First-principles data

r2SCAN on r2SCAN+rVV10 geometries predicts that a C atom (in CHFeO2; bonded to H and 2 O) of the adsorbed product of the step O-Fe(C5H5)* + HCOOH → O-Fe(O2CH)* + CpH (earlier: FeCp2 binds at O-H and loses Cp as CpH) on α-cristobalite SiO2(101) with 4.9 single silanols per nm² (coverage 0.61 per nm²) (remark: the product may have lower forms) has a Bader atomic charge q(C) in the electronic ground state of 1.67 e and a local spin magnetic moment on C in the ground state of 0.01 Bohr magnetons.
DD-PBE0 on r2SCAN geometries gives a single Mn impurity in carbon-doped silicon oxide (SiCOH) with 25% CH$_2$ bridging (q = 0, cell-to-cell mean) (remark: not checked against measurements; the glass is a bond-switching model; a lower path may be missing) an overall barrier to travel 10 Å from the most stable position of 2.70 eV.
rev-vdW-DF2 gives the band of the antisymmetric deformation of CH3 bonded to N (mixed with the bend of CH bonded to two C and Hf; 12 modes per cell) at the reacting site after the step HfCp(NMe2)3 → Hf(C5H5)(NMe2)2* + NMe2* on p(2×2) buckled-dimer reconstruction of clean Si(100) (cell area 1.2 nm²) (remark: the product may have lower forms) a harmonic vibrational frequency (intensity-weighted average) of 1431 1/cm.
r2SCAN+rVV10//rev-vdW-DF2 gives the reaction Rh(Me-amd)(CO)2* → Rh(Me-amd)(CO)* + CO* on Rh(111) precovered with 1.9 Me-amd per nm² (1.57 nm² cell, Me-amd: N,N'-dimethylacetamidinate) (remark: the same calculation in rev-vdW-DF2 missed its lab check on clean surfaces' barriers; the slab's lower magnetic state isn't used; it binds differently on the clean surface) an E$_{TS}$(covered) − E$_{TS}$(clean), both relative to the gas phase of 0.47 eV.
ωB97M-V//r2SCAN+rVV10 predicts that the reaction O-H* + AlCl3 → O-AlCl2* + HCl (first ligand exchange) on hydroxylated wz-ZnO ((10$\bar{1}$0)) with surface densities of 3.0 terminal OH, 3.0 bridging OH and 3.0 H$_2$O per nm² (1.34 nm² surface cell) (remark: not checked against measurements) has an energy of the separated products relative to the separated reactants, at the best site found of -1.99 eV.
rev-vdW-DF2 predicts that atomic F on the Si-terminated hexagonal MoSi2(10-11) surface (most favorable site of the most weakly adsorbed atom at a surface coverage of 9.8 F atoms per nm² (7 per supercell), the rest left on the surface) (remark: metastable, as a structure with a displaced host atom lies lower) has a height h of F above the top atoms of the bare surface of 1.26 angstrom, a r(F–nearest Si) of 1.65 angstrom, a distance between F and its nearest F neighbour in the adsorbed layer of 2.89 angstrom and a q$_{Bader}$(F) of -0.83 e.
r2SCAN+rVV10 predicts that the reaction Te-O + H2O → Te-OH + H-O of one molecule with one Te-O bond in glassy TeO$_2$ (single reaction site picked for a low TS: breaking bond 2.13 Å, first shell of attacked Te 4 O, first shell of leaving O 2 Te, angle at leaving atom 112°) (remark: a learned potential made the glass; other bonds change too) has a zero-point shift in the energy of the molecular precursor state at the bond (free gas and empty glass as reference) of 0.09 eV.
r2SCAN gives an O atom (neighbours Zn at 2.00 Å (which has 5 O), In at 2.11 Å (6 O), In at 2.15 Å (5 O), In at 2.28 Å (6 O)) in a-In–Ga–Zn–O with cation ratio In:Ga:Zn = 5:1:6 (quenched structure 5, no defects) (remark: not checked against measurements; a learned potential made the glass) an initial-state chemical shift of the O 1s binding energy from its mean in the defect-free film of -0.38 eV.
r2SCAN molecular dynamics gives a lattice Al atom given an initial recoil energy in aluminium antimonide in F$\bar{4}$3m (E$_{recoil}$ = 9.95 eV, single run, T = 0 K, N = 144 atoms, CN = 4 (Sb), PKA direction [-1 1 0.2], 43° off the PKA→Sb bond vector, impact parameter b = 0.6 Å to Al 4.3 Å ahead) a t(E$_{pot}$,max) of 174.9 fs, a distance of the primary knock-on atom (PKA) from its initial position when the potential energy is highest of 5.29 angstrom, a minimum Al–Al pair separation r$_{min}$ attained in the simulation box of 2.57 angstrom, a shortest Al-Sb interatomic distance in the supercell during the trajectory of 2.10 angstrom and a minimum Sb–Sb pair separation r$_{min}$ attained in the simulation box of 3.35 angstrom.
PBEsol predicts that the band of the bend of CH bonded to two C and Ru (mixed with the C-C stretch of CH bonded to two C and Ru; the 2nd highest in wavenumber of 7 such; one mode per cell) at the reacting site after the step RuCp2 → C10H9Ru* + H* (RuCp2 dissociates at a C-H bond of a ring) on Ir(111), with a quarter layer of O in fcc hollows (2×2) (1.0 nm² cell) (remark: such values missed their lab check in r2SCAN+rVV10; the product may have lower forms) has a harmonic wavenumber of 1274 1/cm.
r2SCAN predicts that the silicon-silicon pair (SiAs–SiAs) in gallium monoarsenide (most stable geometry for each charge state) (remark: the pair may not be bound) has a double acceptor level (1−/2−) above E$_v$ of 0.25 eV, a pressure coefficient of the (-1/-2) transition level relative to the valence band maximum of 6 meV/GPa and a shift per unit pressure of the (-1/-2) trap depth measured from the conduction band edge, E$_C$ − E$_T$ of 105 meV/GPa.
HSE06 gives the silicon-silicon pair (SiAl–SiAl) in alpha-aluminum(III) oxide (charge +1, spin 1/2, about C1 symmetry, nucleus: Al with 6 O at 1.84 to 1.98 Å, 3.36 Å from the atom with the most spin) (remark: this charge is never the stable one; the isotropic part lacks core polarization) a ²⁷Al Fermi contact coupling A$_{iso}$ of 17.0 MHz and an axial part b of the aluminum-27 hyperfine interaction (A∥ = A$_{iso}$ + 2b) of 1.14 MHz.